formula & symmetry & case & theory & result \\
\hline
MnFe & Pm$\bar{3}$m & - & PET-OMat-S (machine-learned potential) & polycrystalline longitudinal elastic wave velocity v$_{l}$ 6.288 km s⁻¹; transverse wave speed c$_{T}$ in a polycrystalline solid 3.115 km s⁻¹; θ$_{D}$ from the mean sound velocity 466.9 K \\
Ba$_{2}$TaSnO$_{6}$ & P4/mmm & (001) biaxial strain, ε = +3% & DFT-PBEsol & atomic volume 14.6 Å^3/atom \\
CaSc$_{2}$Si$_{2}$ & P4mm & - & hybrid DFT (HSE06) & computed bandgap 0.70 eV \\
SnMoO4 & Cmmm & +1.5% biaxial strain in the (001) plane, other dimensions held & DFT-PBE & mean nearest-neighbor separation 2.066 Å; smallest first-neighbour distance of tin 2.111 Å; d$_{max}$ from Sn to its first coordination shell 2.150 Å \\